Formula & System & Theory & Remark & Initial-state contribution to the Zn 1s binding energy shift from the average over Zn atoms in the defect-free film [eV] & Change in the atom's initial-state Zn 1s binding energy on introducing the defect [eV] \\
\hline
amorphous InGaZnO4 (cooled at 270 K/ps) & Zn atom (bonded to 3 O; to 4 O without the defect; 2.34 Å from the defect) at an O vacancy holding two H (charge 0; as two H on metals; the missing O was bonded to 2 In, 1 Ga and 1 Zn; nearest metals Ga at 1.8 Å, In at 2.2 Å, In at 2.3 Å, Zn at 2.3 Å and In at 3.6 Å) & r2SCAN meta-GGA & not checked against measurements; a learned potential made the glass; with the core hole its sign may differ & 0.93 & 0.88 \\
amorphous InGaZnO_x (In/Ga/Zn molar ratio 1/1/2) & Zn atom (bonded to 4 O; to 3 O without the defect; 3.30 Å from the defect) at an O vacancy (charge +2; the missing O was bonded to 2 Ga and 1 Zn; nearest metals Ga at 1.7 Å, Zn at 1.9 Å, Ga at 1.9 Å, Zn at 3.3 Å and In at 3.3 Å) & r2SCAN meta-GGA & not checked against measurements; a learned potential made the glass; the structure isn't a minimum in HSE06; includes a lasting rearrangement of the glass; without the cell's charged background, about 0.2 eV higher per unit of positive charge; with the core hole its sign may differ & 0.35 & -0.45 \\